Simulation summary

Within B3LYP-D4/C-PCM, TS2 of Ga–P bond oxidation by H2O2(aq), Ga(OH)2(H2O)–PH2 model cluster of GaP (no further explicit waters, etchant at 1 mol/L, multistep oxidation; at this point: 3 H transfers) is found to have a d(Ga–P) for the bond to the leaving group of 2.366 Å and an absolute value of the imaginary frequency of 1127 cm⁻¹.